Simulation summary

Formula & Space group & Case & Functional & Remark & Result \\
\hline
the gas-phase reaction Mo(EtCp)(CO)2(NO) + H2 → MoH(CO)2(NO) + EtCpH & - & - & PBE0-D3(BJ) & not checked against measurements; the saddle lies below the separated products; oxidative addition wasn't searched & single-step enthalpy of the transition state relative to separated reactants at 298 K 225.5 kJ mol⁻¹; activation entropy ΔS‡ at 298 K and 1 bar, elementary step, referenced to the isolated reactants -108 J/(mol K) \\
B/La co-substituted wurtzite AlN with cation-site fractions of 8.33% B and 8.33% La & - & stress-free, one quasi-random Al40B4La4N48 cell & PBEsol & the same calculation in r2SCAN+rVV10 missed its lab check & thickness-mode electromechanical coupling coefficient kt² 8.5 % \\
reduced-density amorphous InGaZnO$_{4}$ (ρ = 5.24 g cm⁻³) & - & Ga atom (bonded to 4 O at 1.83 to 1.90 Å), defect-free, quenched sample 8 & r2SCAN with semicore states & such values missed their lab check; a learned potential made the glass; the sign means little, as η is near 1 & ⁷¹Ga quadrupole coupling C_Q (eQV_zz/h) -15.5 MHz \\
Si(100)-(2×1), with one OH and one H on each dimer, and every OH on the same side of the row & - & C atom (in C5H8O2; bonded to H and 2 C) of reacted acetylacetone (enol) (inserted into a surface Si-Si bond), coverage 0.85 per nm² & r2SCAN ΔSCF on r2SCAN+rVV10 geometries & not checked against measurements; other products may be lower & C 1s XPS chemical shift vs. C bonded to H and 2 C in the free acetylacetone (Hacac) molecule -1.54 eV; initial-state part of the C 1s shift (relative to C bonded to H and 2 C in gaseous Hacac) 0.16 eV; final-state (screening) part of the C 1s shift (relative to C bonded to H and 2 C in gaseous Hacac) -1.70 eV \\
gas-phase ion-pair dissociation e⁻ + SCl$_{3}$ → SCl$_{2}$⁺ + Cl⁻ + e⁻ & - & - & r2SCAN-D4//ωB97X-D3(BJ) & not checked against measurements & thermochemical threshold at 0 K 6.79 eV \\
PH2(tBu) adsorbed on α-cristobalite SiO2(101) with 4.9 single silanols per nm² & - & coverage 0.61 per nm², intact & ωB97M-V//r2SCAN+rVV10 & the same calculation in r2SCAN+rVV10 missed its lab check & adsorbate binding energy E$_{b}$ (more negative = stronger binding) -0.58 eV \\
Zn migration along the Σ9 (221)[1-10] symmetrical tilt grain boundary in fcc Cu & - & - & PBEsol & the same calculation in r2SCAN missed its lab check & E$_{segr}$ vs the solute in its ground-state site in bulk Cu (<0 = bound) -0.06 eV \\
bare TiN(100) & - & reaction MoCl5 → MoCl4* + Cl* at a full inhibitor layer of bis(dimethylamino)dimethylsilane (bound by SiMe2(NMe2)2 → SiC4H12N* + C2H6N*; 1.1 per nm²), 1.78 nm² cell, gas at 10 Pa & transition-state theory on optB88-vdW//r2SCAN+rVV10 & not checked against measurements; from a constrained structure, not a true saddle; other bonds change too; with estimated vibrations & log10 of the reverse rate constant in s⁻¹ at 400 °C 12.9; log10 of the forward turnover frequency in s⁻¹ at 400 °C, neglecting the reverse reaction 4.1 \\
CHOH* ⟶ HCO* + H* at the Si-terminated (011) facet of IrSi (lattice constants b < a < c) & - & - & RPBE//rev-vdW-DF2 & not checked against measurements & reaction energy with each species adsorbed separately -0.66 eV \\
pseudomorphic Ni on Cu(110) & - & - & RPBE & the same calculation in r2SCAN+rVV10 missed its lab check on wetting & incremental formation energy per atom of layer 1 vs. unstrained bulk metal (negative values indicate wetting) 0.48 eV; energy per atom to add ML 2, referenced to strain-free bulk metal -0.03 eV; energy per atom to add ML 3, referenced to strain-free bulk metal 0.04 eV; Δγ for the first monolayer, bulk-metal reference 0.81 J/m^2; binding energy per atom of the first monolayer relative to free atoms (positive = bound) 3.65 eV; energy per film atom to move the first monolayer from on top of the substrate to just below its top layer -0.32 eV \\
amorphous Al2O3 with 7.2 OH per nm², carrying the product of Mo(cht)(CO)3 → Mo(cht)(CO)2* + CO & - & reaction Mo(cht)(CO)2* + H2 → MoH(CO)2(cht·H)*, 1.11 nm² cell, gas at 10 Pa & transition-state theory on optB88-vdW//r2SCAN+rVV10 & not checked against measurements; a higher saddle may lie on the way; one patch of a glass that a learned potential made; the slab has a lower form; with estimated vibrations & log10 of the forward rate constant from the adsorbed state (s⁻¹) at 250 °C 1.0 \\
substitutional Ge at the Zr site 4.3 Å below the Si-terminated ZrSi$_{2}$(021) surface & - & axes c < a < b & RPBE on rescaled rev-vdW-DF2 geometries & the same calculation in rev-vdW-DF2 missed its lab check on pure metals & formation energy of substitutional Ge on the Zr site (referenced to the elemental solids) 4.55 eV \\
two-atom system of uncharged Rh and Tl in free space & - & lowest electronic state found, classical scattering by the repulsive part of the potential, by centre-of-mass energy & scalar-relativistic r2SCAN & not checked against measurements & σ$_{MT}$(E = 100 eV) 5.62 Å²; σ$_{MT}$(E = 300 eV) 3.68 Å²; σ$_{MT}$(E = 1000 eV) 2.12 Å²; σ$_{MT}$(E = 3000 eV) 1.19 Å² \\
ferroelectric LiNbO3 & R3c & Ti on Li's site, with the pure elements as reservoirs & HSE06 & a hybrid suits this metal reservoir poorly; not checked against measurements & formation energy ΔE$_{f}$ with the Fermi level at the center of the bandgap -4.54 eV; energetically most favorable charge state, Fermi level halfway between VBM and CBM 3 e; E$_{form}$ at the VBM (q = +3) -12.38 eV; E$_{form}$ at the VBM (q = +2) -8.64 eV; E$_{form}$ at the VBM (q = +1) -4.07 eV; E$_{form}$ at the VBM (q = 0) 0.60 eV \\
amorphous HfO2 with 6.7 OH per nm² & - & reaction O-H* + Hf(MeCp)2Me2 → O-Hf(MeCp)2Me* + CH4 (Hf(MeCp)2Me2 = dimethylbis(methylcyclopentadienyl)hafnium) at a full inhibitor layer of (dimethylamino)trimethylsilane (bound by SiMe3(NMe2) + H* → SiC3H9* + C2H7N; 2.5 per nm²), less one molecule per cell,, 1.19 nm² cell & HSE06-D3(BJ)//r2SCAN+rVV10 & not checked against measurements; one patch of a glass that a learned potential made; other bonds change too & final-state energy with products adsorbed, relative to reactants at infinite separation -2.62 eV; ΔE, separated reactants → separated products -2.45 eV \\
SnO2 (P42/mnm) with Hf on 6.25% of the Sn sites (1.7×10²¹ cm⁻³) & - & periodic array of neutral dopants, at the undoped r2SCAN lattice, no spin-orbit coupling & r2SCAN & not checked against measurements & centre of the Hf d level in the conduction band measured from the top of the valence band 4.92 eV; E$_{min}$ − E$_{VBM}$ for the Hf d level in the conduction band 4.67 eV; upper edge of the hafnium d resonance in the conduction band with respect to the valence-band maximum 5.38 eV; degree of filling of the Hf d-derived band lying in the conduction band 0.0 %; Hf contribution to the Hf d-derived level in the conduction band 38 % \\